First-principles data

Formula  System  Method  Remark  Total kinetic energy of the slab atoms after 20.1 fs [eV]  Total kinetic energy of the slab atoms after 23.9 fs [eV]  Total kinetic energy of the slab atoms after 31.1 fs [eV]  Total kinetic energy of the slab atoms after 37.9 fs [eV]  Total kinetic energy of the slab atoms after 41.3 fs [eV]  Total kinetic energy of the slab atoms after 48.1 fs [eV]
pristine W(100)  one impact of a neutral 8 eV He atom, incident along the normal, on a line that passes 0.77 Å from W at the top and 1.23 Å from W 1.5 Å below the top, slab at 0 K, depths below the host's highest atom, negative above it  r2SCAN molecular dynamics  one trajectory, not a mean  0.33  0.35  0.34  0.30  0.28  0.23